AlB2-type B₂Ti, (112̄0) surface, 6.0 Å thick layer
functional: DFT-PBEsol
work function: 4.7 eV
observed: B2Ti (P6/mmm): work function = 3.95 eV (probably effective work function, thermionic emission)

CoMg₂O₄ in Fd3̄m, No. 227, Na_Mg, substitution level 1/8
functional: DFT-PBE
remark: doubtful
net spin moment of the cell: 0.004 μB
largest spin moment on one atom: 2.964 μB

InSbSe₃ in C2/m, No. 12, 2D sheet, 1 layer thick
functional: PBE+D3(BJ)
cleavage energy: 0.4 J/m2

gray As
functional: DFT-PBE
lattice constant a: 3.811 Å
lattice constant c: 10.78 Å
density: 5.505 g/cm³
mean distance to the nearest neighbour: 2.552 Å
shortest distance between two atoms: 2.552 Å
observed: a = 3.75, c = 10.5 Å (A7 (arsenic type), R-3m), density = 5.72 g/cm³ (grey metallic (rhombohedral))

WC-type NNb, (112̄0) surface, 4.4 Å thick layer
functional: DFT-PBEsol
remark: doubtful: it includes the strain energy of another functional's geometry
surface energy: 3.2 J/m2

Al₃AsB₂GaP₅ in Cm, No. 8
functional: PET-OMat-S (machine-learned potential)
bulk modulus: 94 GPa

hexagonal GeSb₂Te₄ in R3̄m, No. 166, Vac_Ge×, vs. pure elements, 28 atoms/cell
functional: DFT-PBE
formation energy: 0.6 eV

InSbSeTe₂ in R3m, No. 160, 2D sheet, number of layers: 2
functional: PBE+D3(BJ)
remark: doubtful
ionization energy: 4.4 eV

Cd4Te3Se in P-43m
functional: bond-order (force field)
highest zone-centre vibration of the computed cell: 204.4 cm⁻¹
energy of mixing from CdSe and CdTe in the F-43m structure: 9.449 meV/atom

CuInNi₂ in P6̄m2, No. 187
functional: DFT-r2SCAN
density of states within about 0.4 eV of the Fermi level: 0.707 states/eV per atom

rock-salt MnO, (001) surface, 13.3 Å thick layer
functional: DFT-PBEsol
remark: not the ground state
density of states within about 0.2 eV of the Fermi level: 0.382 states/eV per atom
spin polarisation near the Fermi level: 40.33 %
largest spin moment on one atom: 4.085 μB

CGeSi₄ in Imm2, No. 44, (010) surface, 7.3 Å thick layer
functional: PET-OMat-S (machine-learned potential)
surface energy: 1.3 J/m2

B₄Fe₅Ni₃ in Pm, No. 6
functional: DFT (LDA)
remark: doubtful: it includes the strain energy of another functional's geometry
energy of mixing from Ni2B and Fe2B in the I4/mcm structure: 52.94 meV/atom

GeSe2 in P-3m1, sheet, 1 layer
functional: DFT-PBE
remark: doubtful
work function: 5.6 eV

MoTi in Cmmm, No. 65, (010) surface, 11.7 Å thick layer
functional: SevenNet-0 (machine-learned potential)
surface energy: 2.3 J/m2

Cd₄HgSe₄Te in Cm, No. 8
functional: DFT-PBEsol
formation energy: -0.4 eV/atom

TaWMoSi6 in Fmm2
functional: DFT-r2SCAN
density of states within about 0.2 eV of the Fermi level: 0.257 states/eV per atom

Ga₂SSe in R3m, No. 160, 2D sheet, number of layers: 3
functional: RPBE+D3(BJ)
remark: doubtful
electron affinity: 4.3 eV

Sn2SiGeC4 in P-4m2, In substituting for Sn, 1 in 8
functional: revPBE
remark: doubtful
net spin moment of the cell: 0.147 μB
largest spin moment on one atom: 0.026 μB

orthorhombic La₂O₇Ti₂ in Cmc2₁, No. 36, Vac_O× (site 3 of 7), vs. pure elements, 44 atoms/cell
functional: SevenNet-l3i5 (machine-learned potential)
formation energy: 5.1 eV

Ga₄N₃P in P3m1, No. 156, Si_P, substitution level 1/4
functional: DFT-PBEsol
remark: doubtful
density of states within about 0.4 eV of the Fermi level: 0.079 states/eV per atom

Al₆NbTi in C2/m, No. 12, Hᵢ×, vs. pure elements, 24 atoms/cell
functional: PET-MAD-S 1.6 (machine-learned potential)
formation energy: 0.5 eV

GaSbSe₂Te in R3m, No. 160, 2D sheet, number of layers: 2
functional: DFT (LDA)
remark: doubtful
density of states within about 0.2 eV of the Fermi level: 0.168 states/eV per atom

C₅GeSi₄ in I4̄m2, No. 119, Al_Ge, substitution level 1/5
functional: DFT-PBE
remark: doubtful
net spin moment of the cell: 0.166 μB
largest spin moment on one atom: 0.006 μB

Al₂CTe, slab model of the (112̄0) surface, thickness t ≈ 7 Å (ordered-cell indices), Se substitution at the outermost Te sites
functional: DFT (LDA)
electron affinity: 4.1 eV

In4AsN3 in P-43m
functional: GFN1-xTB (tight binding)
volume: 19 Å³/atom

Al₄PtZn, slab model of the (100) surface, thickness t ≈ 9 Å
functional: DFT-PBE
work function: 3.9 eV

anatase-type ZrO2 in I41/amd, (001) surface, 10.7 Å film
functional: rigid-ion Morse (force field)
surface energy: 1.7 J/m2
observed: ZrO2 (amorphous): mean surface energy = 0.7 J/m² (surface enthalpy, derived from experimental data)

Chevrel-phase LaMo₆S₈, Vac_Mo×, supercell size: 30 atoms
functional: DFT-PBEsol
remark: doubtful: the average over energy may be far from the value at the Fermi level itself, and can even change the other way
density of states within about 0.4 eV of the Fermi level: 0.308 states/eV per atom

Hf₃O₈Zr in I4̄2m, No. 121, Vac_O× (10-fold site), vs. pure elements, 24 atoms/cell
functional: DFT-r2SCAN
remark: doubtful: it includes the strain energy of another functional's geometry
formation energy: 6.5 eV

CuI₂O₂Sr₂ in I4/mmm, No. 139, 2D sheet, number of layers: 2
functional: PBE+D3(BJ)
work function: 6.0 eV

Cd₂Sb₂Sr, slab model of the (112̄0) surface, thickness t ≈ 9 Å
functional: DFT-PBEsol
ionization energy: 4.0 eV